* TiSnS₂Se₂ in P2/m, #10, two-dimensional structure, 1-layer slab: PBE+D3(BJ) electron work function 5.8 eV
* tantalum diphosphide (100) in C2/m, #12, 7.7-Å-thick slab: PBE electron work function 3.8 eV